Calculated properties

interstitial H near the interface of nitrided SiO2 on 4H-SiC(11-20), 1.5 Å into the 4H-SiC from interface 2, bonded to 1 N at charge +1, bonded to 2 Si at charge -1 / TASK (remark: one site in one model; a metastable level in HSE06; its depth differs with its charge; the same calculation in HSE06 missed its lab check) / 0/-1 CTL referenced to the 4H-SiC VBM 1.71 eV